compound & symmetry & system & method & remark & result \\
\hline
FeCoRuGe & R-3m, #166 & 2/2 SL & r2SCAN & - & E_form -0.2 eV per atom \\
PNBr2 & Cmc21, #36 & - & DD-r2SCANH & - & computed bandgap energy 6.4 eV \\
CdHgSeS & R-3m, #166 & 2/2 SL & r2SCAN & - & V/N 22 Å^3/atom \\
Na2SrCaSb2 & P-4m2, #115 & 1/1 SL & r2SCAN+D3(BJ) & doubtful & electron effective mass 0.59 m_e \\
Te2Se & - & 2D sheet, bilayer, 180° twist, Te on top of Te & r2SCAN+rVV10 & doubtful & ionization potential (IP) 5.8 eV \\
OsRuAl4 & Pmc21, #26 & 1/1 SL & r2SCAN & - & average bond length from Os to its 10 closest atoms 2.640 angstrom \\
SrCaVO3 & P2/m, #10 & 1/1 SL & r2SCAN+D3(BJ) & not the ground state & largest on-site spin moment 2.450 Bohr magnetons \\
ZrAuGa & P63/mmc, #194 & - & PET-OMAD-S (machine-learned potential) & - & bulk modulus B 127 GPa \\